DFT results

BaMnF4 (barium manganese fluoride) [Cmc2_1], (0 1 0) face, 7.5 Å thick layer
functional: PBEsol+DMFT
remark: not the ground state
maximum PM-phase persistent d-shell moment: 4.915 μ_B
largest instantaneous d-shell moment m_inst: 4.924 μ_B

TiCo3 [P6_3/mmc], (0001) face, 6.2 Å thick layer
functional: PBEsol+DMFT
maximum PM-phase persistent d-shell moment: 0.523 μ_B
largest instantaneous d-shell moment m_inst: 1.627 μ_B
quasiparticle mass enhancement: 1.792

PdNi5 [P-62m], (10-10) face, 7.5 Å thick layer
functional: PBEsol+DMFT
maximum PM-phase persistent d-shell moment: 0.800 μ_B
largest instantaneous d-shell moment m_inst: 1.042 μ_B
quasiparticle mass enhancement: 2.923

BaTi2AlO6 [Cm]
functional: PBEsol+DMFT
maximum PM-phase persistent d-shell moment: 0.984 μ_B
largest instantaneous d-shell moment m_inst: 1.386 μ_B